1. CH<sub>2</sub>CH* + O* → C<sub>2</sub>H<sub>2</sub>* + OH* step on the (111) surface of Mo: harmonic transition-state theory on RPBE//rev-vdW-DF2 log10 of the forward reaction rate per site in s⁻¹ at unit coverages and 200 °C 4.6, log10 of the forward reaction rate per site in s⁻¹ at unit coverages and 300 °C 6.1, log10 of the forward reaction rate per site in s⁻¹ at unit coverages and 400 °C 7.1, log10 of the reverse reaction rate per site in s⁻¹ at unit coverages and 300 °C 4.2